When triclinic lithium niobium oxide Li7NbO6 [P1] is calculated with HSE, the computed energy band gap is 5.41 eV. When tetragonal TiOF [P4/mmm] (wavelength: 633, thickness: 10) is calculated with r²SCAN, the a* is 3, the CIE b* is 28, the CIELAB chroma C*_ab is 28, the solar absorptance α_s (flat surface) is 28 %, the luminous transmittance in daylight (10 nm film) is 90 % and the width of the spectral range with hyperbolic behavior is 0.71 eV. When VO(PO4) [P4/n] is calculated with r²SCAN (remark: without LO-TO splitting), the highest-frequency Γ mode without LO–TO splitting is 1170 1/cm. When hexagonal aluminum telluride AlTe [P63/mmc] is calculated with r2SCAN+rVV10, the D_calc is 4.08 g/cm3, the formation energy with respect to competing phases is 3 meV atom⁻¹ and the E_coh is 3.55 eV/atom. When orthorhombic vanadium nickel phosphide VNi2P3 [Pmc21] is calculated with r2SCAN, from the optical spectrum, the Drude plasma energy ħω_p is 3.04 eV. When hexagonal hafnium nitride Hf3N [P6322] is calculated with r²SCAN, the shear modulus G is 86 GPa and the elastic modulus is 219 GPa. We ran r2SCAN+rVV10 on tetragonal ordered Mg0.5Hg0.5Te [I-42d] (temperature: 300) and found that its maximum directional lattice thermal conductivity at 300 K from the Boltzmann transport equation with r2SCAN is 0.73 W/m·K, its directionally averaged lattice thermal conductivity κ_l at 300 K for a monoisotopic composition (Peierls–Boltzmann equation, r2SCAN) is 0.69 W/m·K, its relative weight of four-phonon processes in the scattering of heat-conducting phonons at 300 K (r2SCAN Boltzmann transport) is 32.5 %, its phonon mean free path at 50% cumulative lattice thermal conductivity at 300 K (BTE, r2SCAN) is 24.8 nm, its BTE-calculated LTC along the a axis at 300 K using r2SCAN is 0.66 W/m·K and its lattice thermal cond. κ_latt ∥ b (T = 300 K, r2SCAN, Boltzmann eq.) is 0.66 W/m·K. When half-Heusler RhScTe (temperature: 600, carriers: electrons, doping: 19) is calculated with r2SCAN's bands with HSE06's correction to the gap (with spin-orbit coupling), the computed energy gap including spin-orbit interaction is 0.93 eV. We ran an optimally tuned hybrid (PBE-based, with a spin-orbit correction) on chalcopyrite AlCuS2 and found that its excess of the minimum direct energy gap over E_g as predicted by the optimally tuned hybrid is 0.00 eV. When monoclinic BiSb3O9 [P21/m] is calculated with HSE, the heat of formation is -1.29 eV/atom. We ran r²SCAN on trigonal tantalum niobium indium carbide TaNb3In2C2 [P3m1] and found that its average interband ε_2 from 800 to 2500 nm is 25.2, its volume-normalized absorption cross-section of a small spherical particle in water, averaged over λ = 700–1350 nm is 6.1 μm² per μm³ and its volume-normalized absorption cross-section of a small spherical particle in water, averaged over λ = 400–700 nm is 10.5 μm² per μm³. We ran r²SCAN on a (1 0 0)-oriented surface of orthorhombic HfTa5Nb6 intermetallic [Immm] and found that its vacuum work function is 4.64 eV.